Computed values

CeAs$_5$ (P2$_1$/m, #11) by PBEsol+SOC → mean density of states in a window of roughly ±0.4 eV centred on E$_F$ 1.461 states/eV per atom, largest local spin magnetic moment μ$_{spin}$ 0.312 Bohr magnetons, max. abs. orbital moment on a single atom 0.321 Bohr magnetons
SrTiNiAs$_2$ (I$\bar{4}$m2, #119) by BEEF-vdW → mean density of states in a window of roughly ±0.4 eV centred on E$_F$ 0.418 states/eV per atom
Ga3Al5N7P (P3m1), +0.75% shear strain between [1-100] and [0001] by DFT-HSE06 → mean density of states in a window of roughly ±0.4 eV centred on E$_F$ 0.043 states/eV per atom
WVRe$_2$Te$_8$ (Imm2, #44) by DFT (LDA) (remark: doubtful: the average over energy may be far from the value at the Fermi level itself, and can even change the other way) → mean density of states in a window of roughly ±0.4 eV centred on E$_F$ 0.611 states/eV per atom
Sc$_9$Al$_3$N$_2$ (P$\bar{3}$m1, #164) by DFT (LDA) (remark: doubtful: the average over energy may be far from the value at the Fermi level itself, and can even change the other way) → mean density of states in a window of roughly ±0.4 eV centred on E$_F$ 0.780 states/eV per atom
Nb$_7$Ni$_6$ μ phase by EV93 → mean density of states in a window of roughly ±0.4 eV centred on E$_F$ 1.043 states/eV per atom
neptunium trihydride (P$\bar{3}$m1, #164) by GAM (remark: doubtful: the average over energy may be far from the value at the Fermi level itself, and can even change the other way) → mean density of states in a window of roughly ±0.4 eV centred on E$_F$ 0.959 states/eV per atom
Ge$_7$Si$_6$C$_3$ (R3m, #160), at 12 GPa by DFT-r2SCAN → mean density of states in a window of roughly ±0.4 eV centred on E$_F$ 0.118 states/eV per atom
Mn$_2$Cu$_9$Sb (P4/mmm, #123), at 4.5 GPa by DFT-PBEsol → mean density of states in a window of roughly ±0.4 eV centred on E$_F$ 0.540 states/eV per atom, spin polarisation of the electronic states near the Fermi level -45.30 %, largest local spin magnetic moment μ$_{spin}$ 3.591 Bohr magnetons
La$_4$Zn$_4$Mg$_3$In (Pm, #6) by DFT-PBEsol → mean density of states in a window of roughly ±0.4 eV centred on E$_F$ 0.868 states/eV per atom
Mo$_3$IrPtAl$_3$ (P3, #143), P3 order with 50% unlike pairs by DFT-HSE06 → mean density of states in a window of roughly ±0.4 eV centred on E$_F$ 0.603 states/eV per atom
CrPd$_9$Au$_2$ (P4/mmm, #123) by mBEEF → mean density of states in a window of roughly ±0.4 eV centred on E$_F$ 1.143 states/eV per atom, spin polarisation of the electronic states near the Fermi level 16.40 %, largest local spin magnetic moment μ$_{spin}$ 3.368 Bohr magnetons
Nb$_2$Co$_4$AlGa (I$\bar{4}$m2, #119) by DFT-r2SCAN → mean density of states in a window of roughly ±0.4 eV centred on E$_F$ 0.675 states/eV per atom
CdCrRh$_4$Ga$_2$ (P4/mmm, #123) by HISS (remark: doubtful: the average over energy may be far from the value at the Fermi level itself, and can even change the other way) → mean density of states in a window of roughly ±0.4 eV centred on E$_F$ 0.214 states/eV per atom
Zr$_3$PtNiAgAl$_3$ (P$\bar{6}$2m, #189) by r²SCAN-L → mean density of states in a window of roughly ±0.4 eV centred on E$_F$ 0.542 states/eV per atom
AgAu$_5$In$_4$Sb$_4$ (P$\bar{1}$, #2), at 6 GPa by revTPSS → mean density of states in a window of roughly ±0.4 eV centred on E$_F$ 0.358 states/eV per atom
Ru$_5$Al$_6$ (Immm, #71) by BEEF-vdW → mean density of states in a window of roughly ±0.4 eV centred on E$_F$ 0.761 states/eV per atom
WPd9Au2 (I4/mmm) by TPSS (remark: doubtful) → mean density of states in a window of roughly ±0.4 eV centred on E$_F$ 0.908 states/eV per atom
Sn$_3$Pb$_3$C$_4$Ge$_2$ (Pmm2, #25), -3% uniaxial strain along [100] by DFT-HSE06 → mean density of states in a window of roughly ±0.4 eV centred on E$_F$ 0.108 states/eV per atom
nickel(II) metavanadate (Cmmm, #65) by DFT-PBEsol → mean density of states in a window of roughly ±0.4 eV centred on E$_F$ 0.414 states/eV per atom, spin polarisation of the electronic states near the Fermi level 12.10 %, largest local spin magnetic moment μ$_{spin}$ 0.861 Bohr magnetons
Pd2Pt7AuAg (Cm) by DFT-r2SCAN → mean density of states in a window of roughly ±0.4 eV centred on E$_F$ 1.231 states/eV per atom
Cr$_4$ZrSe$_8$ (P$\bar{3}$m1, #164), spins ferromagnetic by DFT-PBEsol → mean density of states in a window of roughly ±0.4 eV centred on E$_F$ 0.428 states/eV per atom, spin polarisation of the electronic states near the Fermi level 52.18 %, largest local spin magnetic moment μ$_{spin}$ 2.739 Bohr magnetons
SrCaBi6 (Cmmm), P4/mmm order by rMS-RPBEl → mean density of states in a window of roughly ±0.4 eV centred on E$_F$ 0.486 states/eV per atom
C14 PuOs$_2$ by DFT-r2SCAN (remark: doubtful) → mean density of states in a window of roughly ±0.4 eV centred on E$_F$ 1.297 states/eV per atom, spin polarisation of the electronic states near the Fermi level 38.69 %, largest local spin magnetic moment μ$_{spin}$ 4.652 Bohr magnetons